Calculated properties

| Formula | System | Functional | Remark | Result |
|---|---|---|---|---|
| fluorinated α-Al2O3 (0001) surface with an F coverage of 10.2 nm⁻² | ligand transfer F* + GeCl4 → Cl* + GeFCl3, which hands Cl to a top Al atom (originally bonded to 2 O and 2 F), surface area of 1.37 nm² per cell | RPBE//r2SCAN+rVV10 | not checked against measurements; the starting site has a lower form | E(most strongly bound state found) − E(separated reactants) 0.48 eV; E(separated products) − E(most strongly bound state found) -0.13 eV |
| ZnF2(110) | ligand transfer F* + SiCl4 → Cl* + SiFCl3, which hands Cl to a top Zn atom (originally bonded to 5 F), surface area of 1.65 nm² per cell | RPBE//r2SCAN+rVV10 | not checked against measurements | E(most strongly bound state found) − E(separated reactants) -0.31 eV; E(separated products) − E(most strongly bound state found) -0.23 eV |
| α-AlF3 (11-20) | ligand transfer F* + TiCl4 → Cl* + TiFCl3, which hands Cl to a top Al atom (originally bonded to 5 F), surface area of 1.39 nm² per cell | HSE06-D3(BJ)//r2SCAN+rVV10 | not checked against measurements | E(most strongly bound state found) − E(separated reactants) -1.63 eV; E(separated products) − E(most strongly bound state found) 1.67 eV |
| GaF3(01-12) with a single GaF3 unit added | ligand transfer F* + Hhfac → hfac* + HF, which hands hfac to the added Ga atom (originally bonded to 6 F), surface area of 2.01 nm² per cell | rev-vdW-DF2//r2SCAN+rVV10 | not checked against measurements | E(most strongly bound state found) − E(separated reactants) -1.58 eV |
| InF3(01-12) | ligand transfer F* + GaCl3 → Cl* + GaFCl2, which hands Cl to a top In atom (originally bonded to 6 F), 1.17 nm² cell | rev-vdW-DF2//r2SCAN+rVV10 | not checked against measurements | E(most strongly bound state found) − E(separated reactants) -1.87 eV; E(separated products) − E(most strongly bound state found) 1.86 eV |
| a-HfO2 with 6.7 F/nm² | ligand transfer F* + BBr3 → Br* + BFBr2, which hands Br to a top Hf atom (originally bonded to 5 F and 1 O), surface area of 1.19 nm² per cell | RPBE//r2SCAN+rVV10 | not checked against measurements; one patch of a glass that a learned potential made; the surface is metastable, as it has a lower form | E(most strongly bound state found) − E(separated reactants) -0.46 eV; E(separated products) − E(most strongly bound state found) 0.16 eV |
| fluorinated β-Ga2O3(010), with 11.6 F per nm² | ligand transfer F* + BCl3 → Cl* + BFCl2, which hands Cl to a top Ga atom (originally bonded to 3 F and 2 O), 1.37 nm² cell | RPBE//r2SCAN+rVV10 | not checked against measurements; the surface is metastable, as it has a lower form | E(most strongly bound state found) − E(separated reactants) -0.37 eV |
| a-SiO2 with 4.1 F/nm² | ligand transfer F* + Al(C2H5)3 → C2H5* + AlF(C2H5)2, which hands C2H5 to a top Si atom (originally bonded to 3 O and 1 F), surface area of 1.45 nm² per cell | HSE06-D3(BJ)//r2SCAN+rVV10 | not checked against measurements; one patch of a glass that a learned potential made; the surface is metastable, as it has a lower form | E(most strongly bound state found) − E(separated reactants) -1.85 eV; E(separated products) − E(most strongly bound state found) 1.03 eV |